First-principles data

We ran DFT (PBEsol) on Al2InF9 [P-3m1] and found that its εs is 6.6.
When Sr2HfTiO6 [I4/m] is calculated with DFT (PBEsol), the εs is 57.7. Measurements on SrHf0.5Ti0.5O3 (alloy) find a static permittivity of 62.8 (epitaxial film, grown at 750 °C).
When In2AlGaS3Se [#6] is calculated with DFT (PBEsol), the εs is 17.8.
When Ag4BrCl3 [#221] is calculated with DFT (PBE), the εs is 18.0.
We ran DFT (PBE) on NaLi2Cu3Cl6 [#157] (remark: doubtful) and found that its εs is 6.9.
When BaSrTiPbO6 [Pmm2] is calculated with DFT (PBE), the εs is 42.4.
We ran DFT (PBE) on rhombohedral LiNbO3 [#161] and found that its εs is 36.9. Experiment gives it a static permittivity of 28 (single crystal, along polar axis).
We ran DFT (PBEsol) on Li4Al3GaC4 [#215] (remark: doubtful) and found that its εs is 13.2.
We ran DFT (PBEsol) on YInV2O8 [#82] and found that its εs is 18.5.
We ran DFT (PBEsol) on LuScSi2O7 [#5] and found that its εs is 9.8.
We ran DFT (PBEsol) on Sn2SiGeO8 [Imm2] and found that its εs is 22.4.
We ran DFT (PBEsol) on wulfenite (PbMoO4) [I41/a] and found that its εs is 25.8. As measured, it has a static permittivity of 34 (along a, 297.5 K).